Computed values

LaTaN2O [Fmmm], -1.5% biaxial strain in the (001) plane / DFT (PBEsol) / volume: 12.6 Å³/atom
Ti3Sn [Pm-3m], -1.2% biaxial strain in the (110) plane / DFT (LDA) / volume: 16.6 Å³/atom
Ga4BPAs4 [Imm2], +2% biaxial strain in the (100) plane / DFT (PBEsol) / volume: 20.8 Å³/atom
Ta2Au3 [I4/mmm] / DFT (r2SCAN) / volume: 17.4 Å³/atom